Calculated properties

When tricarbonyl(trimethylenemethane)ruthenium adsorbed on a full inhibitor layer of tris(dimethylamino)(methyl)silane (bound by SiMe(NMe2)3 + H* → SiC5H15N2* + C2H7N; 1.4 per nm²), less one molecule per cell, on a-SiO2 (4.1 OH/nm²) (in-plane cell area 1.45 nm², pressure of the gas 10 Pa) is calculated with transition-state theory on r²SCAN+rVV10 (remark: not checked against measurements; one patch of a glass that a learned potential made; the slab has a lower form; with estimated vibrations), the log₁₀ of the equilibrium fractional surface coverage of the undissociated molecule at 250 °C, reactions excluded is -6.8.